PET-OMat-S (machine-learned potential) run on iron cobalt nickel boride (Fe3Co4NiB4) [Cmm2, no. 35], neutral Ni_Fe (next to 4 B, 8 Co, 2 Fe and 1 Ni), 36-atom host supercell, chemical potentials taken from the elemental phases finished: ΔEf = 0.05 eV
DFT (PBEsol) run on pyrite-type stannic oxide finished: optical transition energy (median) = 6.914 eV
r2SCAN+SOC run on LaNi2Al3 intermetallic [P6/mmm, no. 191], Y_La, substituted fraction x = 1/9 finished: density of states within about 0.4 eV of the Fermi energy = 0.614 states/eV per atom
DFT (PBEsol) run on Zr2InC [R-3m], Sn substituting for In, 1 in 7 finished: substitution energy E_sub = -0.52 eV
DFT (r2SCAN) run on scandium bismuth selenide (Sc4BiSe2) [P2_1/m, no. 11], neutral Va_Sc (8-fold site), 28 atoms per supercell finished: largest displacement magnitude among host-lattice atoms = 0.205 Å
hybrid DFT (HSE06) run on GaIn2As2Sb [Pmm2, no. 25] (remark: doubtful: the cell isn't fully relaxed) finished: calculated widest band gap in the vicinity of the Fermi level = 0.241 eV, calculated energy gap between occupied and unoccupied states = 0.241 eV
hybrid DFT (HSE06) run on strontium gold zinc germanide (Sr2Au4ZnGe3) [P-4m2, no. 115], neutral Va_Au (site 3 of 3), 30 atoms per supercell finished: density of states within about 0.4 eV of the Fermi energy = 0.329 states/eV per atom
PBEsol+DMFT run on Mg5RhIn2 intermetallic [Amm2, no. 38] finished: largest local d moment surviving at long times in the paramagnet = 0.048 μ_B, max. instantaneous d moment = 1.042 μ_B, quasiparticle mass enhancement = 1.032